First-principles data

formula & space group & case & method & remark & surface formation energy [J/m2] \\
\hline
(110)-oriented Zn$_3$CrN$_4$ surface & No. 31 & spin-restricted & r²SCAN & - & 1.09 \\
(113)-oriented TiZnGa$_2$ surface & No. 123 & - & r²SCAN & - & 1.34 \\
(101)-oriented Sc$_3$RuBr$_4$ surface & No. 11 & - & r2SCAN+rVV10 & - & 0.15 \\
(215)-oriented TaW$_4$ surface & No. 139 & - & r²SCAN & - & 3.70 \\
(010)-oriented WPt$_2$ surface & No. 63 & - & r²SCAN & - & 2.31 \\
(11$\bar{2}$3)-oriented Li$_3$Sr$_2$Bi surface & No. 166 & - & r2SCAN+rVV10 & - & 0.48 \\
(0001)-oriented YInSe$_3$ surface & No. 160 & - & r2SCAN+rVV10 & may be polar & 0.26 \\
(101)-oriented Na$_3$AuO$_3$ surface & No. 136 & - & r²SCAN & - & 0.57 \\
(130)-oriented BiMnSbSeS$_3$ surface & No. 36 & - & r2SCAN+rVV10 & - & 0.49 \\
(01$\bar{1}$6)-oriented CdTe$_3$ surface & No. 164 & - & r2SCAN+D4 & perhaps lowered by a distortion & 0.04 \\
Mg3BN3 & P63/mmc & (20-21) surface & r²SCAN & may be polar & 1.37 \\
(001)-oriented KAu$_3$Ga$_4$ surface & No. 123 & same facet, different termination & r²SCAN & - & 0.56 \\
(331)-oriented LiRh$_2$Al surface & No. 225 & - & r²SCAN & - & 2.03 \\
CsLaIr4Ge2Si2 & P4/mmm & (001) surface, another cut & r²SCAN & - & 0.49 \\
(116)-oriented BeSiB$_2$P$_4$ surface & No. 82 & - & r²SCAN & may be polar & 1.59 \\
(100)-oriented Sr$_3$Al$_2$Mo$_3$O$_6$N$_6$ surface & No. 206 & - & r²SCAN & may be polar & 1.13 \\
(101)-oriented AgPt$_2$O$_6$ surface & No. 136 & - & r²SCAN & - & 1.33 \\
LaYN2 & Pna21 & (010) surface & r²SCAN & - & 1.08 \\
(11$\bar{2}$3)-oriented Zr$_2$VAl$_3$ surface & No. 166 & - & r²SCAN & - & 1.94 \\
(20$\bar{1}$)-oriented Lu$_2$I$_2$Cl surface & No. 12 & - & r2SCAN+rVV10 & - & 0.11 \\
(111)-oriented Ba$_{15}$GdMnSc$_{15}$O$_{40}$ surface & No. 1 & - & r²SCAN & - & 1.05 \\
(210)-oriented K$_8$Hg$_3$CdTe$_4$ surface & No. 221 & - & r2SCAN+rVV10 & - & 0.36 \\
(11$\bar{1}$)-oriented MgZnO$_2$ surface & No. 10 & - & r²SCAN & perhaps lowered by a distortion & 0.76 \\
(001)-oriented Gd$_2$IrTe surface & No. 11 & - & r2SCAN+rVV10 & - & 0.67 \\